DFT results

InGa2AlO6 in C2/c, No. 15 | DFT-r2SCAN | electron DOS effective mass: 0.29 m_e | conduction band effective density of states Nc at room temperature: 3.9e+18 cm⁻³ | energy separation to the next conduction band: 3.36 eV | mh: 2.3 m_e | hole density-of-states effective mass: 5.9 m_e | effective density of states at the valence band edge at room temperature: 3.6e+20 cm⁻³
sulvanite Cu3VS4 in P-43m, No. 215 | DFT-r2SCAN | electron DOS effective mass: 4.4 m_e | conduction band effective density of states Nc at room temperature: 2.3e+20 cm⁻³ | energy separation to the next conduction band: 0.08 eV | mh: 0.87 m_e | hole density-of-states effective mass: 2.2 m_e | effective density of states at the valence band edge at room temperature: 7.9e+19 cm⁻³
Y2GeSe4 in Fd-3m, No. 227 | r2SCAN+rVV10 | electron DOS effective mass: 3.1 m_e | conduction band effective density of states Nc at room temperature: 1.4e+20 cm⁻³ | energy separation to the next conduction band: 0.00 eV | mh: 0.53 m_e | hole density-of-states effective mass: 4.2 m_e | effective density of states at the valence band edge at room temperature: 2.1e+20 cm⁻³
Cs2KLaF6 in P21/c, No. 14 | DFT-r2SCAN | electron DOS effective mass: 0.50 m_e | conduction band effective density of states Nc at room temperature: 8.9e+18 cm⁻³ | energy separation to the next conduction band: 0.43 eV | mh: 8.5 m_e | hole density-of-states effective mass: 19 m_e | effective density of states at the valence band edge at room temperature: 2e+21 cm⁻³
Mg3HgS4 in Pmn21, No. 31 | DFT-r2SCAN | electron DOS effective mass: 0.30 m_e | conduction band effective density of states Nc at room temperature: 4.2e+18 cm⁻³ | energy separation to the next conduction band: 0.68 eV | mh: 1.8 m_e | hole density-of-states effective mass: 2.5 m_e | effective density of states at the valence band edge at room temperature: 9.7e+19 cm⁻³
Sr3Al2O5Cl2 in P212121, No. 19 | DFT-r2SCAN | electron DOS effective mass: 0.41 m_e | conduction band effective density of states Nc at room temperature: 6.6e+18 cm⁻³ | energy separation to the next conduction band: 1.05 eV | mh: 17 m_e | hole density-of-states effective mass: 12 m_e | effective density of states at the valence band edge at room temperature: 1.1e+21 cm⁻³
CsNa2Au3Sb2 in R-3m, No. 166 | r2SCAN+rVV10 | electron DOS effective mass: 0.57 m_e | conduction band effective density of states Nc at room temperature: 1.1e+19 cm⁻³ | energy separation to the next conduction band: 0.66 eV | mh: 0.22 m_e | hole density-of-states effective mass: 0.49 m_e | effective density of states at the valence band edge at room temperature: 8.7e+18 cm⁻³
AuScS2 in R3m, No. 160 | DFT-r2SCAN | electron DOS effective mass: 1.3 m_e | conduction band effective density of states Nc at room temperature: 3.8e+19 cm⁻³ | energy separation to the next conduction band: 2.05 eV | mh: 0.60 m_e | hole density-of-states effective mass: 1.0 m_e | effective density of states at the valence band edge at room temperature: 2.5e+19 cm⁻³
LiCaGaN2 in P21/c | DFT-r2SCAN | electron DOS effective mass: 0.30 m_e | conduction band effective density of states Nc at room temperature: 4e+18 cm⁻³ | energy separation to the next conduction band: 0.30 eV | mh: 1.1 m_e | hole density-of-states effective mass: 1.6 m_e | effective density of states at the valence band edge at room temperature: 5.3e+19 cm⁻³
Na3ReF8 in I4/mmm, No. 139 | DFT-r2SCAN | electron DOS effective mass: 26 m_e | conduction band effective density of states Nc at room temperature: 3.3e+21 cm⁻³ | spacing of the two lowest conduction bands in the spin channel of the CBM: 0.00 eV | hole density-of-states effective mass: 28 m_e | effective density of states at the valence band edge at room temperature: 3.8e+21 cm⁻³ | energy separation to the next valence band of the same spin: 0.00 eV
AuIrS2 in P2/c, No. 13 | DFT-r2SCAN | electron DOS effective mass: 0.45 m_e | conduction band effective density of states Nc at room temperature: 7.6e+18 cm⁻³ | energy separation to the next conduction band: 0.23 eV | mh: 0.34 m_e | hole density-of-states effective mass: 0.50 m_e | effective density of states at the valence band edge at room temperature: 8.8e+18 cm⁻³
C10H12ClN3O in P-1, No. 2 | r2SCAN+rVV10 | electron DOS effective mass: 6.5 m_e | conduction band effective density of states Nc at room temperature: 4.1e+20 cm⁻³ | energy separation to the next conduction band: 0.31 eV | mh: 12 m_e | hole density-of-states effective mass: 11 m_e | effective density of states at the valence band edge at room temperature: 9.6e+20 cm⁻³
Sr3Y2UN6 in C2/m | DFT-r2SCAN | electron DOS effective mass: 4.7 m_e | conduction band effective density of states Nc at room temperature: 2.5e+20 cm⁻³ | energy separation to the next conduction band: 0.05 eV | mh: 3.8 m_e | hole density-of-states effective mass: 12 m_e | effective density of states at the valence band edge at room temperature: 1e+21 cm⁻³
KCdMnCl5 in C2/c, No. 15 | r2SCAN+U+rVV10 | electron DOS effective mass: 0.57 m_e | conduction band effective density of states Nc at room temperature: 1.1e+19 cm⁻³ | spacing of the two lowest conduction bands in the spin channel of the CBM: 0.49 eV | mh: 4.2 m_e | hole density-of-states effective mass: 4.6 m_e | effective density of states at the valence band edge at room temperature: 2.5e+20 cm⁻³
KCd2AtO6 in R3, No. 146 | DFT-r2SCAN | electron DOS effective mass: 0.37 m_e | conduction band effective density of states Nc at room temperature: 5.7e+18 cm⁻³ | energy separation to the next conduction band: 3.65 eV | mh: 15 m_e | hole density-of-states effective mass: 19 m_e | effective density of states at the valence band edge at room temperature: 2e+21 cm⁻³
Pb4MgTi2WO12 in I4/mmm, No. 139 | DFT-r2SCAN | electron DOS effective mass: 1.9 m_e | conduction band effective density of states Nc at room temperature: 6.8e+19 cm⁻³ | energy separation to the next conduction band: 0.20 eV | mh: 0.51 m_e | hole density-of-states effective mass: 1.0 m_e | effective density of states at the valence band edge at room temperature: 2.6e+19 cm⁻³
Ba3Cu2O5 in Immm, No. 71 | DFT-r2SCAN | electron DOS effective mass: 14 m_e | conduction band effective density of states Nc at room temperature: 1.4e+21 cm⁻³ | spacing of the two lowest conduction bands in the spin channel of the CBM: 0.25 eV | mh: 0.95 m_e | hole density-of-states effective mass: 5.3 m_e | effective density of states at the valence band edge at room temperature: 3.1e+20 cm⁻³
C12H24Ca2CoN6O24 in P-1 | r2SCAN+U+rVV10 | electron DOS effective mass: 10 m_e | conduction band effective density of states Nc at room temperature: 8.3e+20 cm⁻³ | spacing of the two lowest conduction bands in the spin channel of the CBM: 0.07 eV | opposite-spin CB edge relative to the overall CB minimum: 0.02 eV | hole density-of-states effective mass: 8.8 m_e | effective density of states at the valence band edge at room temperature: 6.5e+20 cm⁻³
CrNb3(PO4)6 in R3, No. 146 | r2SCAN+U | electron DOS effective mass: 8.1 m_e | conduction band effective density of states Nc at room temperature: 5.8e+20 cm⁻³ | spacing of the two lowest conduction bands in the spin channel of the CBM: 0.00 eV | opposite-spin CB edge relative to the overall CB minimum: 0.01 eV | hole density-of-states effective mass: 23 m_e | effective density of states at the valence band edge at room temperature: 2.7e+21 cm⁻³
FrLiCm2O4 in Cmcm, No. 63 | DFT-r2SCAN | electron DOS effective mass: 0.87 m_e | conduction band effective density of states Nc at room temperature: 2.1e+19 cm⁻³ | spacing of the two lowest conduction bands in the spin channel of the CBM: 0.17 eV | mh: 4.0 m_e | hole density-of-states effective mass: 6.1 m_e | effective density of states at the valence band edge at room temperature: 3.8e+20 cm⁻³
CaYbGe2N4 in I-4, No. 82 | DFT-r2SCAN | electron DOS effective mass: 0.38 m_e | conduction band effective density of states Nc at room temperature: 5.9e+18 cm⁻³ | energy separation to the next conduction band: 1.35 eV | valence-band separation Ev1 − Ev2: 0.00 eV
CaGa2Se4 in Cccm, No. 66 | r2SCAN+rVV10 | electron DOS effective mass: 0.37 m_e | conduction band effective density of states Nc at room temperature: 5.6e+18 cm⁻³ | energy separation to the next conduction band: 0.89 eV | mh: 0.67 m_e | hole density-of-states effective mass: 1.3 m_e | effective density of states at the valence band edge at room temperature: 3.9e+19 cm⁻³
Sr3RhAmO6 in R-3c, No. 167 | DFT-r2SCAN | electron DOS effective mass: 27 m_e | conduction band effective density of states Nc at room temperature: 3.5e+21 cm⁻³ | spacing of the two lowest conduction bands in the spin channel of the CBM: 0.86 eV | hole density-of-states effective mass: 26 m_e | effective density of states at the valence band edge at room temperature: 3.2e+21 cm⁻³ | energy separation to the next valence band of the same spin: 0.00 eV
La3Ag3Sb4 in I-43d, No. 220 | r2SCAN+rVV10 | electron DOS effective mass: 0.50 m_e | conduction band effective density of states Nc at room temperature: 9e+18 cm⁻³ | energy separation to the next conduction band: 0.00 eV | mh: 1.0 m_e | hole density-of-states effective mass: 5.0 m_e | effective density of states at the valence band edge at room temperature: 2.8e+20 cm⁻³
Tl2SiSe3 in P-1, No. 2 | r2SCAN+rVV10 | electron DOS effective mass: 0.81 m_e | conduction band effective density of states Nc at room temperature: 1.8e+19 cm⁻³ | energy separation to the next conduction band: 0.66 eV | mh: 0.83 m_e | hole density-of-states effective mass: 1.6 m_e | effective density of states at the valence band edge at room temperature: 4.9e+19 cm⁻³
AuCN in P6mm, No. 183 | r2SCAN+rVV10 | electron DOS effective mass: 0.49 m_e | conduction band effective density of states Nc at room temperature: 8.6e+18 cm⁻³ | energy separation to the next conduction band: 3.76 eV | mh: 0.86 m_e | hole density-of-states effective mass: 6.0 m_e | effective density of states at the valence band edge at room temperature: 3.7e+20 cm⁻³
Cs2CuHgF6 in I4/mmm, No. 139 | DFT-r2SCAN | electron DOS effective mass: 2.4 m_e | conduction band effective density of states Nc at room temperature: 9.1e+19 cm⁻³ | spacing of the two lowest conduction bands in the spin channel of the CBM: 1.81 eV | opposite-spin CB edge relative to the overall CB minimum: 0.66 eV | mh: 4.1 m_e | hole density-of-states effective mass: 3.2 m_e
AgAl2Te3I in Cm | r2SCAN+rVV10 | electron DOS effective mass: 1.2 m_e | conduction band effective density of states Nc at room temperature: 3.3e+19 cm⁻³ | energy separation to the next conduction band: 0.18 eV | mh: 0.68 m_e | hole density-of-states effective mass: 1.5 m_e | effective density of states at the valence band edge at room temperature: 4.5e+19 cm⁻³
trimeric TcOF4 | r2SCAN+rVV10 | electron DOS effective mass: 22 m_e | conduction band effective density of states Nc at room temperature: 2.6e+21 cm⁻³ | spacing of the two lowest conduction bands in the spin channel of the CBM: 0.00 eV | hole density-of-states effective mass: 45 m_e | effective density of states at the valence band edge at room temperature: 7.6e+21 cm⁻³ | energy separation to the next valence band of the same spin: 0.00 eV
NaSr2CrF8 in P21/c, No. 14 | r2SCAN+U | electron DOS effective mass: 8.7 m_e | conduction band effective density of states Nc at room temperature: 6.5e+20 cm⁻³ | spacing of the two lowest conduction bands in the spin channel of the CBM: 0.00 eV | opposite-spin CB edge relative to the overall CB minimum: 0.86 eV | hole density-of-states effective mass: 20 m_e | effective density of states at the valence band edge at room temperature: 2.3e+21 cm⁻³
BSF in Amm2, No. 38 | r2SCAN+rVV10 | electron DOS effective mass: 1.8 m_e | conduction band effective density of states Nc at room temperature: 6.1e+19 cm⁻³ | energy separation to the next conduction band: 2.47 eV | mh: 0.86 m_e | hole density-of-states effective mass: 1.2 m_e | effective density of states at the valence band edge at room temperature: 3.2e+19 cm⁻³
KCuMgSe2 in P2/c, No. 13 | r2SCAN+rVV10 | electron DOS effective mass: 0.75 m_e | conduction band effective density of states Nc at room temperature: 1.6e+19 cm⁻³ | energy separation to the next conduction band: 0.15 eV | mh: 1.7 m_e | hole density-of-states effective mass: 2.7 m_e | effective density of states at the valence band edge at room temperature: 1.1e+20 cm⁻³